Relaxed structures from a DFT study of an O vacancy holding one H in amorphous In-Nb oxide (In:Nb = 5:1)

They can include metastable forms and reference structures, such as a clean host or a free molecule. Learned potentials proposed many of the starting structures, and made any amorphous part.

A periodic cell (HIn50Nb10O99, charge +1), relaxed in r2SCAN:
160
Lattice="12.793 0 0 0 12.793 0 0 0 12.793" pbc="T T T"
In 5.915 11.409 0.126
O 4.83 3.548 0.152
O 11.535 4.161 0.194
O 10.632 0.497 0.423
H 9.654 7.401 0.358
O 6.468 7.723 0.353
In 4.364 8.101 0.413
O 3.787 1.096 0.641
O 2.213 8.719 0.754
In 1.649 1.412 0.951
In 3.146 4.458 1.044
O 4.649 10.14 1.146
O 7.699 12.022 1.059
O 1.167 5.354 1.247
O 10.601 10.591 1.194
In 6.681 3.555 1.316
O 0.524 11.075 1.391
O 12.535 2.012 1.495
In 2.566 10.792 1.553
O 8.439 4.884 1.753
In 1.017 7.361 1.79
O 8.625 1.954 1.96
In 7.362 6.858 1.994
In 12.47 4.06 2.114
O 9.164 7.889 2.124
O 5.839 5.39 2.295
In 8.91 10.69 2.259
O 2.65 2.793 2.355
O 12.058 8.332 2.36
In 10.646 1.051 2.511
O 11.186 5.784 2.481
O 4.428 7.85 2.551
O 5.382 12.343 2.565
O 2.218 0.051 2.674
In 11.975 10.46 2.812
In 7.223 0.583 2.927
In 4.049 1.16 2.867
O 5.86 2.358 2.881
O 7.215 9.804 2.942
O 3.261 5.229 3.178
Nb 10.621 7.373 3.194
In 5.202 10.316 3.25
O 11.017 3.017 3.386
In 9.317 4.175 3.473
O 3.156 10.332 3.524
Nb 4.69 6.359 3.576
O 9.097 12.476 3.569
O 11.789 12.502 3.711
O 1.438 7.359 3.868
O 10.183 9.545 3.974
O 0.365 4.383 4.09
O 6.702 7.234 4.051
In 2.319 3.61 4.305
O 9.309 6.115 4.388
In 0.986 12.651 4.432
O 0.445 10.311 4.618
O 0.765 2.001 4.767
In 2.214 9.015 4.757
In 7.784 9.109 4.786
O 6.447 0.673 4.945
O 7.916 3.65 4.878
O 3.757 2.207 5.05
In 5.91 2.768 4.997
O 11.537 7.436 5.043
O 5.374 4.867 5.06
O 4.04 7.299 5.237
Nb 11.908 2.9 5.323
In 0.489 6.115 5.265
O 5.84 10.087 5.389
O 10.239 1.936 5.467
In 7.297 5.841 5.526
In 9.835 12.575 5.609
In 11.493 9.715 5.675
O 11.38 4.58 5.946
O 2.144 4.933 6.146
O 8.457 10.749 6.063
O 8.443 7.891 6.322
O 2.024 12.662 6.289
In 10.145 6.475 6.402
In 6.745 12.033 6.359
In 4.843 8.677 6.636
O 2.887 9.581 6.608
O 11.296 11.558 6.647
In 4.226 5.483 6.713
In 8.715 2.869 6.778
O 8.471 0.676 7.022
In 2.914 1.685 6.969
O 12.276 1.994 7.02
O 6.572 2.939 7.041
O 8.514 5.199 7.12
O 5.99 6.713 7.159
O 0.489 7.023 7.215
O 10.849 8.738 7.379
In 1.984 11.122 7.67
O 4.04 3.653 7.815
In 8.777 9.367 7.775
O 4.626 1.032 8.061
O 0.249 9.973 8.111
O 3.358 6.611 8.226
O 12.671 4.32 8.286
In 1.605 5.514 8.29
O 10.932 6.37 8.378
O 6.674 11.707 8.378
Nb 12.451 8.209 8.513
O 1.669 2.147 8.581
Nb 5.501 2.599 8.575
O 9.795 3.204 8.616
O 5.092 9.289 8.58
In 7.328 6.132 8.747
Nb 12.486 1.485 8.787
In 11.449 11.346 8.849
In 8.403 0.088 9.049
O 10.83 0.605 8.958
O 9.354 10.877 8.996
Nb 11.086 4.554 9.115
O 0.579 12.531 9.169
O 8.34 7.951 9.351
O 7.113 1.81 9.493
O 6.334 4.405 9.502
O 3.042 11.354 9.471
In 4.264 7.738 9.633
O 1.216 7.849 9.705
In 5.183 11.142 9.668
O 9.047 5.284 10.063
O 11.458 8.488 10.064
O 12.197 2.673 10.276
In 8.133 3.405 10.329
O 1.848 4.988 10.292
In 2.35 2.986 10.378
O 6.002 6.919 10.448
In 10.033 7.102 10.411
O 4.543 2.845 10.479
O 11.55 5.416 10.732
O 11.112 11.192 10.924
O 2.896 1.012 10.953
Nb 1.988 12.187 10.953
O 8.391 12.474 11.078
In 9.191 10.524 11.185
O 3.348 8.53 11.272
O 5.897 10.039 11.305
O 0.85 10.319 11.31
O 5.323 12.672 11.301
In 7.276 8.467 11.37
In 5.479 5.096 11.502
Nb 1.438 8.586 11.479
O 9.511 2.696 11.801
In 0.487 5.146 11.941
O 0.534 0.399 12.041
Nb 4.84 1.595 11.989
In 11.641 2.114 12.248
O 7.365 4.391 12.186
O 0.375 7.291 12.338
O 1.717 3.255 12.413
O 9.385 6.838 12.398
O 2.863 11.57 12.389
O 3.927 6.065 12.629
In 8.574 0.92 12.728
In 9.495 4.718 12.694
In 11.982 11.591 12.685
O 6.572 1.695 12.776

A periodic cell (HIn50Nb10O99, charge +1), relaxed in HSE06:
160
Lattice="12.793 0 0 0 12.793 0 0 0 12.793" pbc="T T T"
O 4.842 3.555 0.14
In 5.926 11.396 0.101
O 11.546 4.173 0.202
O 10.65 0.504 0.412
H 9.653 7.353 0.383
O 6.485 7.721 0.354
In 4.376 8.087 0.419
O 3.804 1.111 0.629
O 2.236 8.69 0.741
In 1.66 1.428 0.95
In 3.139 4.452 1.026
O 7.681 12.009 1.064
O 1.156 5.352 1.246
O 4.682 10.138 1.151
O 10.581 10.611 1.2
In 6.66 3.558 1.324
O 0.53 10.982 1.36
O 12.547 2.038 1.48
In 2.571 10.771 1.521
O 8.429 4.834 1.796
In 1.032 7.354 1.776
O 8.644 1.885 1.948
In 7.357 6.847 2.008
In 12.467 4.064 2.135
O 9.168 7.841 2.122
O 5.85 5.389 2.312
O 12.055 8.296 2.325
In 8.911 10.72 2.292
O 2.666 2.795 2.361
In 10.655 1.051 2.508
O 11.161 5.766 2.51
O 4.421 7.802 2.538
O 2.226 0.053 2.648
O 5.388 12.369 2.621
In 4.054 1.175 2.84
In 11.977 10.441 2.786
O 5.874 2.36 2.898
In 7.23 0.591 2.951
O 7.226 9.828 2.978
O 3.273 5.216 3.189
Nb 10.632 7.373 3.18
In 5.208 10.354 3.246
O 11.006 3.006 3.399
In 9.339 4.197 3.524
O 3.164 10.311 3.48
Nb 4.688 6.347 3.579
O 9.098 12.479 3.605
O 11.827 12.491 3.625
O 1.436 7.38 3.861
O 10.213 9.542 3.947
O 0.36 4.392 4.114
O 6.69 7.23 4.058
In 2.306 3.605 4.306
O 9.282 6.132 4.383
In 0.983 12.679 4.393
O 0.422 10.313 4.598
O 0.741 2.002 4.735
In 2.182 9.055 4.725
In 7.728 9.107 4.814
O 7.929 3.641 4.899
O 6.475 0.689 4.972
In 5.915 2.772 5.019
O 11.536 7.415 5.016
O 3.749 2.223 5.065
O 5.376 4.865 5.072
O 4.053 7.286 5.233
In 0.506 6.136 5.263
Nb 11.905 2.893 5.357
O 5.806 10.097 5.39
O 10.255 1.925 5.511
In 7.276 5.837 5.535
In 11.477 9.753 5.65
In 9.784 12.591 5.651
O 11.345 4.558 5.96
O 8.42 10.748 6.078
O 2.131 4.943 6.157
In 10.12 6.494 6.348
O 8.446 7.919 6.321
O 2.011 12.632 6.261
In 6.724 12.035 6.367
In 4.798 8.692 6.62
O 2.852 9.588 6.575
O 11.264 11.575 6.631
In 4.21 5.514 6.705
In 8.708 2.864 6.8
In 2.926 1.627 6.947
O 12.335 2.055 7.024
O 8.453 0.676 7.062
O 6.584 2.961 7.059
O 8.51 5.229 7.112
O 5.978 6.724 7.166
O 0.472 7.015 7.231
O 10.867 8.774 7.344
In 1.966 11.114 7.671
O 4.1 3.723 7.84
In 8.814 9.373 7.777
O 4.646 1.086 8.031
O 0.227 9.99 8.123
O 3.326 6.599 8.236
In 1.583 5.485 8.29
O 10.907 6.425 8.313
O 12.631 4.308 8.362
O 6.607 11.728 8.378
O 1.73 2.158 8.542
Nb 12.439 8.223 8.497
Nb 5.484 2.652 8.576
O 9.795 3.22 8.62
O 5.037 9.285 8.561
In 7.314 6.147 8.74
Nb 12.552 1.49 8.799
In 11.441 11.39 8.839
O 10.911 0.648 8.935
Nb 11.001 4.654 9.024
O 9.344 10.916 8.981
In 8.296 0.091 9.074
O 0.614 12.542 9.162
O 8.331 7.976 9.343
O 7.117 1.856 9.508
O 6.327 4.424 9.549
O 3.034 11.358 9.456
In 4.27 7.715 9.612
O 1.189 7.883 9.694
In 5.142 11.121 9.666
O 9.001 5.328 9.985
O 11.426 8.447 10.021
O 1.81 4.957 10.29
O 12.421 2.522 10.38
In 2.314 2.955 10.395
In 8.137 3.436 10.35
O 6.004 6.939 10.45
In 9.989 7.11 10.438
O 4.527 2.798 10.473
O 11.491 5.353 10.686
O 11.135 11.165 10.915
O 2.881 0.99 10.966
Nb 2.006 12.165 10.981
O 8.42 12.477 11.087
In 9.208 10.527 11.157
O 3.357 8.481 11.258
O 5.9 10.049 11.283
O 0.889 10.287 11.306
O 5.334 12.678 11.308
In 7.265 8.487 11.367
In 5.512 5.125 11.529
Nb 1.463 8.566 11.462
O 9.518 2.711 11.815
In 0.454 5.135 11.92
Nb 4.856 1.595 11.982
O 0.596 0.311 12.106
O 7.389 4.412 12.209
In 11.638 2.122 12.266
O 0.402 7.27 12.303
O 1.753 3.265 12.436
O 9.43 6.779 12.421
O 2.923 11.523 12.361
O 3.959 6.057 12.645
In 8.575 0.914 12.741
In 11.979 11.58 12.688
O 6.579 1.713 12.762
In 9.5 4.682 12.77

A periodic cell (HIn50Nb10O99, charge +1), relaxed in r2SCAN:
160
Lattice="12.793 0 0 0 12.793 0 0 0 12.793" pbc="T T T"
O 6.565 1.637 0.038
In 6.019 11.317 0.132
O 4.812 3.508 0.185
O 11.494 4.207 0.176
In 4.339 8.099 0.432
O 10.643 0.411 0.46
O 6.429 7.814 0.485
O 3.757 1.077 0.626
O 2.197 8.734 0.736
In 1.623 1.439 0.925
H 10.607 9.448 0.924
In 3.132 4.465 1.039
O 10.503 10.407 1.054
O 7.762 11.978 1.135
O 1.148 5.365 1.229
O 4.636 10.162 1.155
In 6.662 3.548 1.311
O 0.476 11.024 1.324
O 12.502 2.051 1.459
In 2.554 10.804 1.517
O 8.416 4.877 1.748
In 0.978 7.38 1.751
O 8.652 1.952 2.001
In 7.416 6.829 1.975
In 12.431 4.101 2.098
O 2.629 2.787 2.347
O 5.826 5.399 2.28
O 11.994 8.369 2.261
O 11.141 5.824 2.438
O 9.057 8.043 2.42
In 8.921 10.667 2.441
In 10.676 1.071 2.526
O 2.194 0.045 2.632
O 4.325 7.838 2.568
O 5.369 12.373 2.583
In 4.032 1.177 2.831
In 7.224 0.577 2.945
O 5.864 2.352 2.888
In 12.077 10.482 2.863
O 7.146 9.911 3.06
O 3.246 5.215 3.174
Nb 10.617 7.384 3.214
In 5.135 10.379 3.276
O 11.025 3.03 3.398
In 9.267 4.096 3.45
O 3.094 10.351 3.513
Nb 4.681 6.35 3.56
O 9.135 12.499 3.596
O 11.874 12.515 3.631
O 1.351 7.375 3.84
O 10.35 9.744 3.925
O 0.359 4.385 4.07
O 6.658 7.194 4.051
In 2.314 3.613 4.303
O 9.3 6.028 4.381
In 1.035 12.666 4.442
In 2.242 8.967 4.748
O 0.497 10.326 4.663
O 0.764 2.006 4.78
O 7.887 3.594 4.877
In 7.582 9.039 4.851
O 6.459 0.642 4.965
In 5.885 2.732 5.007
O 11.493 7.46 5.014
O 3.738 2.194 5.053
O 5.35 4.835 5.057
O 3.994 7.284 5.237
Nb 11.913 2.904 5.336
In 0.479 6.102 5.266
O 10.246 1.931 5.476
In 7.283 5.78 5.511
O 5.724 10.066 5.452
In 11.533 9.772 5.707
In 9.772 12.571 5.654
O 11.423 4.597 5.961
O 2.142 4.932 6.148
O 8.396 10.708 6.058
O 8.441 7.858 6.298
O 2.034 12.667 6.306
In 10.119 6.442 6.372
In 6.687 11.996 6.39
O 2.843 9.555 6.619
In 4.22 5.451 6.718
In 4.757 8.613 6.702
O 11.285 11.611 6.651
In 8.712 2.857 6.787
In 2.908 1.697 6.991
O 12.278 2.023 7.043
O 6.562 2.925 7.045
O 8.441 0.671 7.052
O 8.514 5.153 7.102
O 5.995 6.672 7.152
O 0.488 7.05 7.176
O 10.827 8.761 7.35
In 1.965 11.107 7.666
In 8.757 9.334 7.776
O 4.02 3.645 7.854
O 4.624 1.04 8.068
O 0.211 9.972 8.089
O 3.393 6.659 8.214
O 12.71 4.363 8.314
In 1.614 5.593 8.313
O 10.933 6.394 8.333
O 6.64 11.7 8.409
Nb 12.396 8.197 8.489
O 1.661 2.128 8.609
Nb 5.515 2.594 8.584
O 9.855 3.176 8.586
O 5.107 9.238 8.618
In 7.354 6.111 8.741
Nb 12.473 1.499 8.811
In 11.435 11.347 8.848
O 10.833 0.599 8.985
O 9.335 10.875 8.974
In 8.369 0.064 9.074
Nb 11.085 4.584 9.077
O 0.576 12.522 9.182
O 8.351 7.921 9.331
O 7.115 1.795 9.519
O 6.351 4.381 9.474
O 3.059 11.337 9.454
In 4.34 7.677 9.697
O 1.188 7.827 9.671
In 5.204 11.056 9.728
O 9.076 5.235 9.981
O 11.433 8.47 10.045
O 12.187 2.687 10.29
In 8.163 3.381 10.337
O 1.885 5.013 10.3
In 2.377 3.004 10.37
O 4.576 2.857 10.519
O 6.051 6.846 10.511
In 10.015 7.088 10.496
O 11.555 5.445 10.703
O 2.936 1.012 10.921
O 11.078 11.166 10.91
Nb 2.005 12.203 10.898
O 8.368 12.448 11.11
In 9.146 10.483 11.157
O 3.348 8.53 11.262
O 6.009 9.95 11.325
O 0.84 10.314 11.257
Nb 1.437 8.585 11.429
O 5.327 12.602 11.351
In 5.45 5.003 11.477
In 7.396 8.296 11.51
O 9.498 2.672 11.848
In 0.476 5.146 11.92
O 0.546 0.432 12.012
Nb 4.849 1.544 12.002
O 7.342 4.33 12.169
In 11.584 2.14 12.254
O 9.115 6.906 12.338
O 0.374 7.304 12.31
O 1.72 3.267 12.399
O 2.817 11.563 12.359
O 3.937 6.05 12.613
In 12.031 11.617 12.593
In 9.455 4.855 12.661
In 8.581 0.893 12.76

A periodic cell (HIn50Nb10O99, charge +1), relaxed in HSE06:
160
Lattice="12.793 0 0 0 12.793 0 0 0 12.793" pbc="T T T"
O 6.568 1.656 0.023
In 6.026 11.303 0.111
O 4.818 3.513 0.179
O 11.491 4.231 0.184
O 10.663 0.423 0.441
In 4.352 8.08 0.436
O 6.441 7.791 0.484
O 3.772 1.088 0.614
O 2.218 8.706 0.729
In 1.629 1.449 0.929
H 10.575 9.462 0.935
In 3.121 4.456 1.026
O 10.485 10.417 1.07
O 7.743 11.964 1.138
O 1.134 5.364 1.228
O 4.67 10.154 1.164
In 6.641 3.553 1.32
O 0.484 10.95 1.294
O 12.505 2.076 1.441
In 2.562 10.782 1.488
In 0.988 7.373 1.74
O 8.406 4.845 1.778
O 8.664 1.884 1.983
In 7.406 6.822 2.001
In 12.423 4.105 2.115
O 11.991 8.341 2.237
O 5.838 5.395 2.311
O 2.641 2.783 2.354
O 9.064 8.006 2.412
In 10.68 1.073 2.52
O 11.115 5.807 2.465
In 8.916 10.689 2.466
O 2.205 0.041 2.615
O 4.322 7.784 2.554
O 5.375 12.393 2.637
In 4.04 1.185 2.803
In 12.082 10.467 2.836
O 5.874 2.352 2.903
In 7.231 0.583 2.966
O 7.16 9.915 3.095
O 3.258 5.196 3.185
Nb 10.624 7.384 3.195
In 5.147 10.405 3.271
O 11.007 3.02 3.407
In 9.285 4.126 3.489
O 3.109 10.319 3.47
O 11.902 12.504 3.549
Nb 4.676 6.335 3.568
O 9.134 12.497 3.629
O 1.347 7.388 3.838
O 10.364 9.737 3.899
O 0.355 4.391 4.086
O 6.643 7.194 4.07
In 2.299 3.604 4.304
O 9.267 6.045 4.377
In 1.028 12.689 4.407
O 0.477 10.33 4.64
O 0.735 2.002 4.739
In 2.214 8.998 4.721
O 7.899 3.586 4.891
In 7.548 9.039 4.882
O 6.485 0.656 4.99
In 5.889 2.734 5.026
O 11.485 7.441 4.987
O 3.729 2.212 5.074
O 5.35 4.833 5.073
O 4.002 7.276 5.235
In 0.484 6.114 5.264
Nb 11.911 2.896 5.367
O 10.261 1.928 5.52
In 7.26 5.776 5.521
O 5.705 10.079 5.453
In 11.513 9.811 5.679
In 9.732 12.59 5.692
O 11.4 4.583 5.966
O 8.37 10.71 6.08
O 2.126 4.938 6.158
In 10.096 6.454 6.322
O 8.449 7.886 6.303
O 2.023 12.644 6.282
In 6.676 11.994 6.393
O 2.816 9.563 6.587
O 11.26 11.625 6.635
In 4.202 5.482 6.711
In 4.724 8.634 6.684
In 8.703 2.857 6.807
In 2.925 1.645 6.977
O 12.342 2.075 7.041
O 8.428 0.675 7.089
O 6.571 2.946 7.06
O 8.506 5.177 7.094
O 5.981 6.686 7.161
O 0.475 7.036 7.195
O 10.857 8.795 7.319
In 1.959 11.105 7.669
In 8.802 9.337 7.783
O 4.072 3.705 7.869
O 4.644 1.089 8.051
O 0.203 9.997 8.107
O 3.358 6.628 8.235
In 1.589 5.545 8.307
O 10.912 6.426 8.266
O 12.668 4.336 8.378
O 6.576 11.717 8.407
Nb 12.403 8.218 8.472
O 1.723 2.145 8.58
Nb 5.496 2.648 8.584
O 9.861 3.192 8.582
O 5.051 9.233 8.6
In 7.339 6.128 8.737
Nb 12.54 1.508 8.821
In 11.433 11.389 8.838
O 10.919 0.637 8.95
Nb 11.012 4.662 8.996
O 9.328 10.914 8.962
In 8.264 0.065 9.094
O 0.617 12.545 9.187
O 8.35 7.935 9.324
O 3.058 11.338 9.441
O 7.118 1.84 9.527
O 6.341 4.402 9.513
In 4.339 7.656 9.674
O 1.171 7.87 9.666
In 5.171 11.033 9.728
O 9.037 5.263 9.925
O 11.405 8.43 9.992
O 1.84 4.978 10.297
O 12.369 2.545 10.388
In 2.352 2.976 10.396
In 8.155 3.41 10.359
O 4.564 2.824 10.518
O 6.049 6.867 10.513
In 9.99 7.083 10.503
O 11.504 5.391 10.662
O 2.936 0.99 10.932
O 11.105 11.139 10.901
Nb 2.033 12.18 10.929
In 9.163 10.49 11.131
O 8.403 12.458 11.113
O 3.359 8.481 11.255
O 6.012 9.957 11.309
O 0.88 10.288 11.262
Nb 1.462 8.57 11.421
O 5.345 12.609 11.358
In 5.472 5.027 11.5
In 7.394 8.311 11.517
O 9.493 2.695 11.861
In 0.443 5.14 11.902
Nb 4.862 1.544 11.997
O 0.628 0.341 12.076
O 7.349 4.349 12.192
In 11.56 2.166 12.272
O 9.127 6.878 12.335
O 0.399 7.288 12.28
O 2.892 11.507 12.331
O 1.747 3.272 12.423
O 3.959 6.037 12.629
In 12.035 11.613 12.592
In 9.45 4.85 12.71
In 8.578 0.89 12.771

A periodic cell (HIn50Nb10O99, charge +1), relaxed in r2SCAN:
160
Lattice="12.793 0 0 0 12.793 0 0 0 12.793" pbc="T T T"
H 0.209 9.774 0.026
In 8.676 1.083 0.101
O 11.799 3.983 0.068
In 9.839 4.71 0.112
In 12.046 11.46 0.129
O 4.728 3.483 0.206
In 6.071 11.512 0.351
O 10.713 0.451 0.48
In 4.301 8.122 0.543
O 3.936 1.005 0.592
O 2.221 8.794 0.942
In 1.815 1.388 0.972
In 7.588 6.674 1.003
In 3.041 4.46 1.058
O 1.095 5.383 1.101
O 4.655 10.238 1.152
O 7.91 12.177 1.182
In 6.562 3.672 1.277
O 10.652 10.483 1.357
O 12.667 1.885 1.558
In 2.598 10.856 1.631
O 8.427 4.605 1.731
In 1.099 7.291 1.798
In 12.577 3.982 2.029
O 0.493 11.272 2.025
O 10.91 5.463 2.142
O 5.99 5.694 2.081
O 8.888 1.918 2.219
O 11.944 7.884 2.214
O 2.769 2.798 2.376
O 8.877 7.614 2.501
In 9.051 10.785 2.525
O 2.422 0.068 2.631
In 10.889 0.989 2.585
O 5.562 12.349 2.585
O 4.602 8.09 2.702
In 4.22 1.193 2.831
In 12.036 9.836 2.828
O 6.031 2.378 2.879
In 7.413 0.587 3.094
O 3.464 5.372 3.103
Nb 10.461 6.941 3.137
O 7.296 9.956 3.102
In 5.236 10.318 3.335
O 11.212 3.029 3.412
In 9.227 3.744 3.499
Nb 5.012 6.47 3.518
O 3.147 10.447 3.669
O 9.378 12.508 3.766
O 0.53 4.428 3.901
O 1.477 7.459 3.858
O 10.241 9.485 4.03
O 12.047 0.421 4.245
In 2.552 3.751 4.247
In 1.115 12.214 4.215
O 6.689 7.175 4.322
O 9.476 5.695 4.47
O 0.397 10.151 4.67
In 7.878 8.892 4.788
O 11.558 7.214 4.867
In 2.433 8.94 4.882
O 6.608 0.671 5.027
O 3.867 2.151 4.954
O 7.786 3.66 5.023
O 5.362 4.902 5.01
In 5.877 2.74 5.061
O 1.193 2.346 5.239
Nb 12.137 2.93 5.23
In 0.577 6.128 5.199
O 4.11 7.508 5.323
O 10.188 2.357 5.499
O 5.883 10.143 5.469
In 7.466 5.736 5.63
In 10.435 0.201 5.724
In 11.425 9.755 5.801
O 2.24 5.024 5.975
O 11.925 4.528 6.09
O 1.991 12.453 6.137
O 8.488 10.36 6.216
In 7.087 11.93 6.331
In 10.376 6.359 6.4
O 8.57 7.575 6.355
In 4.227 5.71 6.582
In 2.587 1.595 6.703
O 12.18 1.573 6.784
In 4.979 8.829 6.808
O 2.944 9.521 6.825
O 8.707 0.602 6.932
In 8.597 2.779 6.868
O 11.279 11.505 6.854
O 6.413 2.817 7.176
O 6.129 6.564 7.169
O 8.978 4.874 7.344
O 0.491 6.749 7.338
O 10.904 8.479 7.328
In 1.894 11.093 7.702
O 3.826 3.879 7.805
In 8.929 9.157 7.87
O 0.187 9.813 8.001
O 4.18 1.171 8.08
In 1.693 4.933 8.072
O 3.181 6.447 8.181
O 1.464 2.596 8.293
O 10.973 6.162 8.407
O 6.772 12.064 8.387
Nb 5.157 2.826 8.581
O 11.44 3.286 8.592
Nb 12.568 8.015 8.593
Nb 12.384 1.524 8.655
In 7.042 6.109 8.934
O 5.197 9.136 8.882
In 8.655 0.382 9.002
O 10.862 0.518 9.075
O 8.826 2.713 9.052
Nb 10.237 4.561 9.09
O 9.397 10.811 9.063
In 11.562 11.215 9.057
O 0.678 12.571 9.057
O 3.163 11.461 9.388
In 5.056 12.423 9.416
O 6.201 4.263 9.547
In 3.594 7.85 9.512
O 8.158 8.009 9.554
O 1.341 8.033 9.752
O 5.93 1.648 10.006
O 11.377 8.259 10.023
O 1.412 4.867 10.125
O 8.634 5.32 10.057
O 5.44 6.809 10.223
O 12.753 2.179 10.478
In 2.006 2.853 10.463
O 4.105 3.236 10.582
O 0.79 10.433 10.56
In 9.825 7.095 10.68
In 6.41 8.654 10.719
In 7.693 3.306 10.785
O 11.064 5.238 10.764
Nb 1.919 12.091 10.844
O 2.972 0.928 10.885
O 8.495 0.15 11.025
In 9.039 10.952 11.149
O 11.057 11.09 11.144
O 3.357 8.669 11.397
In 5.065 5.123 11.46
O 5.274 12.564 11.55
Nb 1.438 8.977 11.658
O 7.191 10.302 11.679
In 0.281 5.335 11.776
Nb 4.814 1.73 11.864
O 9.444 2.859 11.969
O 0.646 0.176 12.197
O 0.519 7.417 12.192
In 11.858 1.937 12.29
O 7.011 4.812 12.258
O 2.497 11.057 12.269
O 1.775 3.156 12.542
O 6.71 1.995 12.552
O 9.344 6.715 12.617
O 6.285 7.883 12.719
O 3.738 6.118 12.754

A periodic cell (HIn50Nb10O99, charge +1), relaxed in HSE06:
160
Lattice="12.793 0 0 0 12.793 0 0 0 12.793" pbc="T T T"
H 0.187 9.699 0.014
In 8.671 1.074 0.102
O 11.792 3.956 0.07
In 9.843 4.684 0.131
In 12.04 11.446 0.106
O 4.738 3.492 0.218
In 6.075 11.488 0.322
O 10.72 0.467 0.473
In 4.306 8.109 0.548
O 3.938 1.049 0.596
O 2.186 8.754 0.914
In 1.823 1.384 0.977
In 3.033 4.45 1.045
In 7.594 6.65 0.964
O 1.093 5.384 1.1
O 4.689 10.215 1.172
O 7.881 12.178 1.19
In 6.568 3.663 1.278
O 10.638 10.513 1.356
O 12.679 1.885 1.558
In 2.598 10.83 1.647
O 8.431 4.573 1.737
In 1.124 7.255 1.872
In 12.583 3.975 2.032
O 0.501 11.228 1.965
O 10.919 5.454 2.135
O 6.014 5.694 2.098
O 8.887 1.9 2.228
O 11.966 7.865 2.231
O 2.762 2.804 2.378
O 8.91 7.572 2.449
O 2.41 0.06 2.642
In 10.883 0.996 2.575
In 9.051 10.781 2.552
O 5.546 12.364 2.619
O 4.578 8.043 2.694
In 4.208 1.202 2.831
In 12.029 9.829 2.789
O 6.026 2.376 2.881
In 7.401 0.587 3.099
O 3.458 5.382 3.082
Nb 10.463 6.916 3.12
O 7.304 9.949 3.142
In 5.247 10.346 3.33
O 11.214 3.029 3.415
In 9.226 3.729 3.506
Nb 5.023 6.445 3.5
O 3.166 10.413 3.646
O 9.37 12.508 3.765
O 0.534 4.438 3.897
O 1.482 7.449 3.908
O 10.264 9.504 4.009
O 12.037 0.417 4.221
In 2.554 3.772 4.244
In 1.099 12.234 4.22
O 6.67 7.169 4.339
O 9.464 5.687 4.451
O 0.387 10.17 4.635
O 11.549 7.173 4.849
In 7.785 8.897 4.853
In 2.412 8.961 4.882
O 6.637 0.692 5.041
O 3.86 2.171 4.951
O 7.775 3.658 5.021
O 5.316 4.906 4.973
In 5.867 2.744 5.063
O 1.183 2.368 5.233
Nb 12.137 2.931 5.229
In 0.57 6.112 5.227
O 4.119 7.578 5.377
O 10.191 2.354 5.492
O 5.85 10.2 5.476
In 7.476 5.72 5.609
In 10.431 0.216 5.708
In 11.414 9.771 5.761
O 2.255 5.031 5.989
O 11.933 4.512 6.078
O 1.971 12.477 6.13
O 8.43 10.339 6.253
In 10.371 6.363 6.383
O 8.572 7.568 6.357
In 7.097 11.962 6.356
In 4.25 5.755 6.575
In 2.571 1.607 6.688
O 12.184 1.587 6.784
In 4.858 8.983 6.818
O 2.858 9.619 6.803
O 11.259 11.506 6.813
O 8.719 0.607 6.941
In 8.587 2.769 6.856
O 6.391 2.85 7.184
O 6.199 6.361 7.175
O 9.061 4.821 7.32
O 0.488 6.766 7.344
O 10.927 8.491 7.288
In 1.838 11.165 7.738
O 3.837 3.95 7.874
In 8.953 9.129 7.871
O 4.171 1.234 8.059
In 1.742 4.981 8.086
O 0.163 9.839 8.076
O 3.19 6.524 8.151
O 1.462 2.572 8.29
O 10.965 6.167 8.387
O 6.754 12.125 8.394
Nb 12.399 1.518 8.645
Nb 5.148 2.859 8.588
O 11.431 3.27 8.596
Nb 12.557 8.031 8.584
O 5.187 9.101 8.867
In 8.651 0.441 9.014
O 8.795 2.698 9.048
Nb 10.249 4.552 9.043
In 7.039 6.082 8.967
O 9.401 10.785 9.048
In 11.528 11.252 9.02
O 0.645 12.566 9.022
O 10.861 0.535 9.053
O 3.168 11.505 9.391
In 5.039 12.493 9.419
In 3.609 7.842 9.549
O 6.204 4.248 9.605
O 8.172 7.984 9.556
O 1.316 8.016 9.744
O 5.884 1.663 10.001
O 8.653 5.295 10.025
O 11.364 8.245 9.994
O 1.428 4.84 10.116
O 5.449 6.809 10.241
In 2.013 2.828 10.447
O 12.753 2.164 10.468
O 4.1 3.25 10.613
O 11.077 5.206 10.722
In 9.854 7.047 10.663
In 6.451 8.632 10.72
O 0.914 10.425 10.664
In 7.708 3.328 10.805
O 2.998 0.949 10.886
Nb 1.991 12.066 10.923
O 8.525 0.14 11.027
In 9.053 10.95 11.113
O 11.073 11.071 11.119
O 3.305 8.641 11.421
In 5.07 5.116 11.479
O 5.307 12.601 11.565
Nb 1.384 8.85 11.667
O 7.213 10.292 11.654
In 0.266 5.257 11.753
Nb 4.81 1.746 11.871
O 9.412 2.86 11.989
O 0.447 7.335 12.122
O 0.656 0.157 12.199
In 11.902 1.914 12.293
O 7.008 4.848 12.284
O 2.693 11.265 12.358
O 6.715 2.025 12.528
O 1.757 3.152 12.531
O 9.349 6.668 12.584
O 6.289 7.889 12.718
O 3.753 6.11 12.762
